At the PBEsol+DMFT level, MnCu4In3 [P3m1, #156] (at the lattice parameters of AgCu4In3) shows a long-time d-shell moment in the paramagnet (maximum over sites) of 3.808 μB and a largest instantaneous d-shell magnetic moment of 3.896 μB. At the PBEsol+DMFT level, Mo2Ni3Au3 [Pmmn, #59] shows a long-time d-shell moment in the paramagnet (maximum over sites) of 0.794 μB, a largest instantaneous d-shell magnetic moment of 2.011 μB and a quasiparticle mass renormalization of 1.451. At the PBEsol+DMFT level, Fe5B2Si [I4/mcm, #140] shows a long-time d-shell moment in the paramagnet (maximum over sites) of 0.953 μB, a largest instantaneous d-shell magnetic moment of 1.940 μB and a quasiparticle mass renormalization of 2.274. According to PBEsol+DMFT, IrNi5 [P-62m, #189] (pressure: 4 GPa) has a long-time d-shell moment in the paramagnet (maximum over sites) of 0.278 μB, a largest instantaneous d-shell magnetic moment of 1.059 μB and a quasiparticle mass renormalization of 1.725. According to PBEsol+DMFT, Ti2FeIr2CuGa2 [P-4m2] (-1.5% biaxial strain in the (001) plane) has a long-time d-shell moment in the paramagnet (maximum over sites) of 0.814 μB, a largest instantaneous d-shell magnetic moment of 1.860 μB and a quasiparticle mass renormalization of 1.621. At the PBEsol+DMFT level, Fe2ZnSi [P4/mmm, #123] (uniaxially strained by +1.5% along [001]) shows a long-time d-shell moment in the paramagnet (maximum over sites) of 0.541 μB, a largest instantaneous d-shell magnetic moment of 1.710 μB and a quasiparticle mass renormalization of 1.676. According to PBEsol+DMFT, Zr2Co2Li [Immm, #71] (uniaxially strained by -3% along [010]) has a long-time d-shell moment in the paramagnet (maximum over sites) of 0.134 μB, a largest instantaneous d-shell magnetic moment of 1.431 μB and a quasiparticle mass renormalization of 1.201. According to PBEsol+DMFT, TiSnS2Se2 [Cm] has a long-time d-shell moment in the paramagnet (maximum over sites) of 0.036 μB, a largest instantaneous d-shell magnetic moment of 1.437 μB and a quasiparticle mass renormalization of 1.023. According to PBEsol+DMFT, CrPt6Cu [Fm-3m, #225] has a long-time d-shell moment in the paramagnet (maximum over sites) of 3.453 μB and a largest instantaneous d-shell magnetic moment of 3.712 μB. At the PBEsol+DMFT level, Y2CoNi4Si3 [P-4m2, #115] shows a long-time d-shell moment in the paramagnet (maximum over sites) of 1.167 μB, a largest instantaneous d-shell magnetic moment of 1.696 μB and a quasiparticle mass renormalization of 2.393. According to PBEsol+DMFT, Ti [Fd-3m] has a long-time d-shell moment in the paramagnet (maximum over sites) of 0.873 μB, a largest instantaneous d-shell magnetic moment of 1.808 μB and a quasiparticle mass renormalization of 1.550. At the PBEsol+DMFT level, FeCo4Ga3 [R-3m] (-1% biaxial strain in the (0001) plane) shows a long-time d-shell moment in the paramagnet (maximum over sites) of 2.539 μB and a largest instantaneous d-shell magnetic moment of 2.750 μB.